Computed values

According to DFT-HSE06, AgNiY₂ (space group Amm2) (cell parameters taken from Y₂PtAg) has a calculated energy band gap of 0.00 eV.

According to DFT-PBEsol, Fr5CuO2Po (space group P4/mmm) (+1% uniaxial strain along [110]) (remark: without LO-TO splitting) has a maximum zone-center phonon frequency (no LO-TO splitting) of 599 cm-1.